DFT results

PoSe₃(001) surface (space group Im3̄m) (14.7 Å thin film) was studied in DFT (PBEsol), where its surface energy equals 0.2 J/m2.

Ni₂BiSbO₈ (space group Imm2) was studied in hybrid DFT (HSE06) (remark: doubtful), where its calculated band gap equals 1.2 eV.

NiAgCu₂Al₆(010) surface (space group Cm) (8.2 Å thin film) was studied in DFT (PBEsol), where its work function equals 4.7 eV.

Mn substituting for Cu (site 4 of 4) in Pt3Cu4Al (space group R3m) (6.25% Mn) was studied in DFT (r2SCAN), where its density of states within about 0.4 eV of the Fermi level equals 0.515 states/eV per atom, its spin polarisation near the Fermi level equals 0.51 %, its net spin moment of the cell equals 4.636 μB and its largest spin moment on one atom equals 4.075 μB.